crystal; case; method; remark; result
aqueous-phase Si–O bond scission in the SiO2 cluster model Si(OSiH3)(OH)F-OSiH3 by HF in the presence of H3PO4; 3 further explicit waters, etchant at 1 mol/L, its parts already together, associative path; r2SCAN-D4/SMD//B3LYP-D4; "this method missed its lab check; a structure keeps a stray imaginary mode"; free-energy difference at 25 °C (first intermediate, an adduct, minus separated reactants) 18.0 kJ/mol
aqueous cleavage of the Si-Si bond of SiF3-SiH2PH2 (a cluster model of phosphorus-doped silicon) by F⁻; 3 further explicit waters, etchant at 1 mol/L, associative path; PBE0-D3(BJ)/SMD//B3LYP-D4; this method missed its lab check; "free-energy difference at 25 °C (first intermediate, an adduct, minus separated reactants) -15.1 kJ/mol; Gibbs free energy of TS2 (Si–O bond formation) relative to the separated reactants at 25 °C 3.8 kJ/mol; relative Gibbs energy of the adduct INT2 (25 °C, separated reactants as zero) 1.0 kJ/mol; Gibbs energy of the third transition state relative to the separated reactants (Si-Si breaks and 2 H transfers, 25 °C) 52.2 kJ/mol; Gibbs free energy change from the separated reactants to the product complex at 25 °C -112.3 kJ/mol"
the aqueous cleavage of the Si-O bond of SiF3-OSiH3 (a cluster model of SiO2) by F⁻; 2 further explicit waters, etchant at 1 mol/L, associative path; ωB97M-V/SMD//B3LYP-D4; this method missed its lab check; "free-energy difference at 25 °C (first intermediate, an adduct, minus separated reactants) -48.1 kJ/mol; Gibbs free energy of TS2 (Si–O bond formation) relative to the separated reactants at 25 °C -30.7 kJ/mol; relative Gibbs energy of the adduct INT2 (25 °C, separated reactants as zero) -36.9 kJ/mol; free energy of the third transition state (2 hydrogen transfers) relative to the isolated reactants at 25 °C 0.8 kJ/mol; Gibbs free energy change for forming the third intermediate (adduct) from the isolated reactants at 25 °C -17.3 kJ/mol; relative Gibbs energy of TS4 (Si-O bond breaking, 25 °C, separated reactants set to zero) -16.6 kJ/mol"
aqueous cleavage of the Si-O bond of Si(OSiH3)2(CH3)-OSiH3 (a cluster model of a low-k organosilicate) by water (helped by F⁻); 3 further explicit waters, etchant at 1 mol/L, associative path; PBE0-D3(BJ)/SMD//B3LYP-D4; this method missed its lab check; "free-energy difference at 25 °C (first intermediate, an adduct, minus separated reactants) 68.1 kJ/mol; Gibbs free energy of TS2 (2 H transfers) relative to the separated reactants at 25 °C 90.3 kJ/mol; relative Gibbs energy of the adduct INT2 (25 °C, separated reactants as zero) 82.1 kJ/mol; TS3 free energy vs. free reactants (H transfer with Si-O bond rupture, 25 °C) 83.8 kJ/mol"
oxidative attack of H2O2 on the Si–Sn bond of the SiF3–SnH3 cluster model of SiGeSn in water; 3 further explicit waters, etchant at 1 mol/L, multistep oxidation; ωB97M-V/SMD//B3LYP-D4; this method missed its lab check; "free-energy difference at 25 °C (first intermediate, an adduct, minus separated reactants) 29.0 kJ/mol; Gibbs free energy of TS2 (Si–O bond formation) relative to the separated reactants at 25 °C 58.2 kJ/mol; relative Gibbs energy of the adduct INT2 (25 °C, separated reactants as zero) 53.6 kJ/mol; relative free energy of the third TS with respect to the separated reactants, Sn-O forms, Si-Sn breaks, O-O breaks and H transfers, 25 °C 65.4 kJ/mol"
Si-C bond rupture in the SiF3-CH2F model cluster by HF2⁻(aq), representing a pristine or plasma-processed low-k film; 3 further explicit waters, etchant at 1 mol/L, associative path; r2SCAN-D4/SMD//B3LYP-D4; this method missed its lab check; "free-energy difference at 25 °C (first intermediate, an adduct, minus separated reactants) -33.2 kJ/mol; G(TS2) − G(separated reactants) for the Si–F bond-forming and H-transfer step at 25 °C -7.6 kJ/mol; relative Gibbs energy of the adduct INT2 (25 °C, separated reactants as zero) -22.0 kJ/mol; Gibbs energy of the third transition state relative to the separated reactants (Si-C breaks and 2 H transfers, 25 °C) 51.7 kJ/mol; Gibbs free energy change from the separated reactants to the product complex at 25 °C -160.9 kJ/mol"
aqueous reaction between H3PO4 and Ge(OH)3-Cl that breaks the Ge–Cl bond; 3 further explicit waters, etchant at 1 mol/L, associative path; LC-ωPBE-D3(BJ)/SMD//B3LYP-D4; this method missed its lab check; free-energy difference at 25 °C (first intermediate, an adduct, minus separated reactants) 4.1 kJ/mol
scission of the Si-O bond of SiF3-OPO(OH)2 (model cluster for phosphosilicate glass) by HF in the presence of H3O⁺, in aqueous solution; 3 further explicit waters, etchant at 1 mol/L, its parts already together, associative path; LC-ωPBE-D3(BJ)/SMD//B3LYP-D4; this method missed its lab check; free-energy difference at 25 °C (first intermediate, an adduct, minus separated reactants) -29.7 kJ/mol